- orthorhombic AlGa2InO6 (Pbcn): DFT (r2SCAN) bulk elastic modulus 173 GPa
- orthorhombic Nb2Ba2O7 (Pnma): hybrid DFT (HSE06) calculated E_gap 4.05 eV